Within transition-state theory on rev-vdW-DF2//r2SCAN+rVV10, the reaction N-Zr(NMe2)3* + NH3 + NH3 → N-Zr(NH2)(NMe2)2* + HNMe2 + NH3 (co-reactant's ligand exchange; following N-H* + Zr(NMe2)4 → N-Zr(NMe2)3* + HNMe2; the grafted Zr is bonded to one NH and one NH2 of the surface) on β-Si3N4(0001) with NH2 at 6.0 × 10¹⁴ cm⁻² and NH at 6.0 × 10¹⁴ cm⁻² (1.50 nm² supercell) (remark: r2SCAN+rVV10 missed its lab check on barriers; the products lie above the transition state) is found to have a base-10 log of the elementary-step rate constant, in s⁻¹, from the adsorbed initial state at 100 °C of 1.8, a base-10 log of the elementary-step rate constant, in s⁻¹, from the adsorbed initial state at 200 °C of 3.8, a base-10 log of the elementary-step rate constant, in s⁻¹, from the adsorbed initial state at 300 °C of 5.1 and a base-10 log of the elementary-step rate constant, in s⁻¹, from the adsorbed initial state at 400 °C of 6.0.
Within transition-state theory on r2SCAN+rVV10, the reaction Zr-O-H* + Zr(NMe2)4 → Zr-O-Zr(NMe2)3* + HNMe2 (next cycle's ligand exchange; following O-H* + ZrCl4 → O-ZrCl3* + HCl and then O-ZrCl3* + H2O → O-ZrCl2(OH)* + HCl and then O-ZrCl2(OH)* + H2O → O-ZrCl(OH)2* + HCl and then O-ZrCl(OH)2* + H2O → O-Zr(OH)3* + HCl; the grafted Zr is bonded to one O and one OH of the surface) on (101)-oriented alpha-cristobalite SiO2 with a silanol number of 4.9 OH/nm2 (all single silanols) (1.63 nm² supercell) (remark: this method missed its lab check on barriers; the products lie above the transition state) is found to have a base-10 log of the elementary-step rate constant, in s⁻¹, from the adsorbed initial state at 100 °C of 10.7, a base-10 log of the elementary-step rate constant, in s⁻¹, from the adsorbed initial state at 200 °C of 11.0, a base-10 log of the elementary-step rate constant, in s⁻¹, from the adsorbed initial state at 300 °C of 11.2 and a base-10 log of the elementary-step rate constant, in s⁻¹, from the adsorbed initial state at 400 °C of 11.3.